Computed values

bare amorphous HfO2, reaction Hf(CH3COO)3* + CH3COOH(g) → Hf(CH3COO)4* + H* (on O) at a top Hf atom (originally bonded to 5 O), 1.19 nm² cell
functional: r2SCAN+rVV10
remark: not checked against measurements; a state may be metastable; crowded by its periodic images; one patch of a glass that a learned potential made
ΔE_uptake of the ligand: -1.23 eV

O vacancy with added S near the amorphous HfO₂/amorphous InGa₃Zn₂O₈ interface, 0.7 Å into the amorphous InGa3Zn2O8 from interface 1
functional: r²SCAN
remark: one site in one model; a metastable level in HSE06; the glass itself may hold the carrier; includes a wider rearrangement of the stack; its depth differs with its charge; the same calculation in HSE06 missed its lab check
(+4/+3) charge transition level above the a-InGa₃Zn₂O₈ VBM: 1.51 eV
(+3/+2) charge transition level above the a-InGa₃Zn₂O₈ VBM: 1.40 eV

Pd1 Se2 Tl2 (space group Pbam, orthorhombic), r2SCAN structure, axes c < a < b
functional: r²SCAN
remark: without dispersion, so weakly bound layers or chains may lie too far apart; its Fermi surface is small, so slight doping could change this greatly; it has a gap, or nearly one, in some functional, so may be no metal
mean Fermi velocity v_F: 2.36 ×10⁵ m/s

bare monoclinic ZrO2(-111), surface O atom (bonded to 2 Zr, and to Mo of the adsorbate; 0.2 Å above the adsorbate-free surface's top heavy atom) beside intact adsorbed MoO2Cl2, coverage 0.75 per nm²
functional: r2SCAN ΔSCF on r2SCAN+rVV10 geometries
remark: its lab check passed, but had no case like this; at best metastable, as a reacted form is lower
BE(O 1s) relative to E_vac of the surface prior to adsorption (single-line experimental calibration): 535.53 eV
ΔBE(O 1s) vs. the substrate peak: 0.38 eV
O 1s core-level shift excluding final-state screening, relative to the same line of the substrate: 0.46 eV
final-state term of ΔE_B(O 1s) relative to the substrate peak: -0.08 eV

amorphous In-Ga-Zn oxide (In:Ga:Zn = 1:3:6), H atom (neighbours Ga at 1.78 Å (which has 5 O); nearest O at 2.40 and 2.46 Å) with the most spin in its sphere at interstitial H (charge 0; as H on metal; nearest metals Ga at 1.8 Å, Ga at 2.5 Å, Zn at 2.7 Å, Zn at 3.1 Å and Zn at 3.3 Å)
functional: r²SCAN
remark: a learned potential made the glass; this form is never the stable one in HSE06
isotropic hyperfine constant A_iso of ¹H: 903 MHz
¹H HFCC (smallest-magnitude principal component): 900 MHz
¹H hyperfine coupling tensor principal component (intermediate in magnitude): 902 MHz
largest-magnitude principal value of the ¹H hyperfine tensor: 908 MHz

Al1 Hf1 (space group Cmcm, orthorhombic), stoichiometric crystal
functional: PBEsol + transition-state theory with r2SCAN vibrations
remark: the same calculation in r2SCAN missed its lab check on diffusion in compounds; a lower path may exist
activation energy for net-transport (not tracer) diffusion of Al along the b axis at 300 °C: 4.55 eV
base-10 logarithm of the net-transport diffusion coefficient of aluminum along [010], as distinct from its tracer value, in cm²/s at 100 °C: -61.0
base-10 logarithm of the net-transport diffusion coefficient of aluminum along [010], as distinct from its tracer value, in cm²/s at 300 °C: -39.5
base-10 logarithm of the net-transport diffusion coefficient of aluminum along [010], as distinct from its tracer value, in cm²/s at 400 °C: -33.6

Al (space group Fm-3m, cubic), (111) cleavage through a layer of substitutional La on Al sites, 3.63 La per nm² or 1 per 4 primitive cells of the plane, neutral cell, cut between atomic planes 2.30 Å apart
functional: r2SCAN+rVV10 on r2SCAN geometries
remark: not checked against measurements; the guests by themselves already part the crystal
W_sep(with La) − W_sep(pure) per La atom for rigid cleavage: -0.46 eV
σ_max of the rigid traction–separation curve (estimated at the r²SCAN peak position): 8.28 GPa
relative change in cohesive strength vs. the pure crystal (estimated at the r2SCAN peak-stress separation): -40.9 %

gas-phase dissociation Mg(tBu)Cl → Mg(tBu) + Cl
functional: ωB97M-V//ωB97X-D3(BJ)
remark: not checked against measurements
bond strength (BDE, 0 K): 4.84 eV

the gas-phase reaction AgCl → Ag + Cl
functional: PBE0-D3(BJ)
initial-state Ag-Cl bond length for the ligand that is lost: 2.289 angstrom
summed Wiberg-Mayer bond order to the departing ligand: 0.68
relaxed bond stiffness (inverse compliance) of the bond being cleaved: 175 N/m
Q_Bader(L), L = leaving ligand, reactant geometry: -0.56 e
electronic dissociation energy to unrelaxed fragments: 307 kJ/mol

interstitial H in amorphous In-Ga-O with an In/Ga atomic ratio of 1/5, mean over 8 sites with 1 In + 1 Ga around the site
functional: HSE
remark: a learned potential made the glass; not checked against measurements; a larger cell would probably lower r2SCAN's barrier at some sites
lowest single-hop barrier from metal-bound H to hydroxyl, charge state -1: 1.08 eV

gaseous CuCp(OH2)⁺, doublet, rearranged, cation of: aqua(cyclopentadienyl)copper
functional: ωB97X-D3(BJ)
Hirshfeld charge on Cu: 0.50 e
Hirshfeld ρ_s(Cu): 0.14

a-Si₂N₂O, one He atom
functional: rev-vdW-DF2 on r2SCAN+rVV10 geometries
remark: not checked against measurements; a learned potential made the glass
binding energy at the deepest site in the host (free gas as zero, negative if bound, median across 5 cells): 0.01 eV

interstitial Cu in amorphous TiSi₂O₆, charge +1, mean over cells
functional: r²SCAN
remark: not checked against measurements; a learned potential made the glass
ΔE‡ for 10 Å migration from the lowest-energy site: 0.89 eV

clean (111) facet of Pt, reaction RuCp2 → Ru(C5H5)* + C5H5* (RuCp2 = bis(cyclopentadienyl)ruthenium), 1.07 nm² cell, gas at 10 Pa
functional: transition-state theory on optB88-vdW//r2SCAN+rVV10
remark: r2SCAN+rVV10 missed its lab check on sticking probabilities; a higher saddle may lie on the way; its electronic state is in doubt
log10 of the rate constant of the reverse reaction in s⁻¹ at 250 °C: 7.9
log10 of the reactive sticking coefficient at 250 °C: 0.0

H2 Hf2 Pd1 (space group I4/mmm, tetragonal), r2SCAN structure
functional: r2SCAN + spin-orbit coupling + Boltzmann transport with a constant relaxation time
remark: the same calculation in r2SCAN missed its lab check on Hall coefficients for a constant mean free path; a component's sign depends on the scattering that is assumed
weak-field ordinary Hall coefficient at 295 K with the magnetic field along the a axis: -1.20 ×10⁻¹⁰ m³/C
normal Hall coefficient at 295 K in a weak magnetic field parallel to c (negative for n-type conduction): 0.414 ×10⁻¹⁰ m³/C
directional mean of the ordinary Hall coefficient for ω_cτ ≪ 1 at 295 K (R_H < 0 for electrons): -0.659 ×10⁻¹⁰ m³/C

uncovered (0001) face of ruthenium, C atom (bonded to H and 2 C, and to 2 Ru of the surface; one of 2 alike) of intact adsorbed RuCp2, coverage 0.99 per nm²
functional: r2SCAN on r2SCAN+rVV10 geometries
remark: partly dissociated, with a bond stretched by over 18%; at best metastable, as a reacted form is lower
ground-state Bader charge of C: -0.17 e
final-state Bader charge of C, including the core-hole charge: -1.09 e
core-hole-induced increase in the adsorbate's Bader electron count (overestimates CT): 0.89

amorphous ternary oxide containing indium and zinc in a mole ratio of 1 to 3, Zn atom (bonded to 4 O; 3.56 Å from the defect) at an O vacancy holding two H (charge +2; as one H on metal and a hydroxyl; the missing O was bonded to 3 In and 1 Zn; nearest metals Zn at 2.1 Å, In at 2.1 Å, In at 2.2 Å, In at 2.7 Å and Zn at 2.8 Å)
functional: LAK on r2SCAN geometries
remark: such values missed their lab check; a learned potential made the glass
QCC C_Q for Zn-67: 20.8 MHz

4H-SiC, B_C–Hᵢ, 4H polytype, charge 0, Cs symmetry, atom: the defect's H, with 1 B and 2 Si as neighbours
functional: r²SCAN
single-atom spring constant k_max along the stiffest direction with all other atoms clamped: 22.9 eV/Å²
on-site IFC (intermediate axis, other atoms fixed): 8.51 eV/Å²
lowest eigenvalue of the single-atom Hessian (all other atoms frozen): 0.34 eV/Å²
decrease in harmonic zero-point energy on replacing hydrogen with deuterium: 75 meV

gaseous SiH2(NMe2), name: (dimethylamido)dihydridosilicon
functional: binary-encounter-Bethe (BEB) theory on Hartree-Fock orbitals with an ωB97M-V threshold
remark: not checked against measurements
maximum total electron ionization cross section σ_max: 11.8 Å²
electron impact energy at maximum σ_ion: 70 eV

gaseous Ti(SMe)4, name: tetrakis(methanethiolato)titanium
functional: ωB97X-D3(BJ)
Hirshfeld charge on Ti: 0.27 e
least positive Hirshfeld charge on one methanethiolato ligand: -0.09 e
most positive Hirshfeld charge on one methanethiolato ligand: -0.05 e

Ca/Si co-substituted wurtzite AlN with cation-site fractions of 12.5% Ca and 12.5% Si, stress-free, one quasi-random Al36Ca6Si6N48 cell
functional: r2SCAN+rVV10
average Born effective charge of Al perpendicular to the c axis: 2.58 e
average Born effective charge of Al along the c axis: 2.70 e
average Born effective charge of Si perpendicular to the c axis: 3.10 e
average Born effective charge of Si along the c axis: 3.16 e
average Born effective charge of Ca perpendicular to the c axis: 2.15 e
average Born effective charge of Ca along the c axis: 2.15 e

an isolated pair of neutral Ga and Sr atoms, lowest electronic state found, spin-unrestricted
functional: scalar-relativistic CCSD(T)
remark: unlike r2SCAN's
net number of unpaired spins at a separation of 0.8 Å: 1

the reaction Ir(C2H4)2(Cp)* → Ir(cyclo[CCHCHCHCH])(C2H4)2* + H* on Ir(211) precovered with 5.5 H per nm², 1.82 nm² cell
functional: rev-vdW-DF2
remark: this method missed its lab check on clean surfaces' barriers; the clean surface's value is doubtful; it binds differently on the clean surface
change in transition-state energy from the clean surface, with both energies relative to the gas: 1.37 eV

Σ39 (752)[-111] symmetric tilt grain boundary in CsCl-type NiAl
functional: RPBE
remark: not checked against measurements; the cut leaves faces that lie above the crystal's plain ones
work of separation: 2.41 J m-2